First-principles data

1. GeMg2Rh4Zr (P4/mmm, #123): r2SCAN meta-GGA N(EF) 0.24 per eV per atom
2. Na2TlSbCl6 (R3): r2SCAN+rVV10 me* 2.50 m_0
3. Mg2Rh3Sb2 (R3m, #160): r2SCAN meta-GGA formation enthalpy -0.6 eV/atom
4. At4GeLi2 (C2/m, #12): HSE06 hybrid DFT calculated smallest direct gap 2.11 eV, calculated Eg^SOC 1.42 eV, calculated min. direct gap (incl. SOC) 1.42 eV
5. CrTe8Ti3 (R-3m, #166): r2SCAN+rVV10 formation enthalpy -0.7 eV/atom
6. Sc3Ir (Pnma): r2SCAN meta-GGA interband part of Im ε(ω) at a photon energy of 3 eV 12, interband part of Im ε(ω) at a photon energy of 5 eV 7.8
7. AcCsLi2Sb2 (P-3m1, #164): r2SCAN+rVV10 mh (∥ ab) 0.34 m_0, hole effective mass along c 3.3 m_0
8. AlCMg (R-3m, #166): r2SCAN+rVV10 interband part of Im ε(ω) at a photon energy of 0.5 eV 6.4, interband part of Im ε(ω) at a photon energy of 0.75 eV 34, interband part of Im ε(ω) at a photon energy of 1 eV 24, interband part of Im ε(ω) at a photon energy of 1.25 eV 11, interband part of Im ε(ω) at a photon energy of 1.5 eV 7.8, interband part of Im ε(ω) at a photon energy of 2 eV 5.6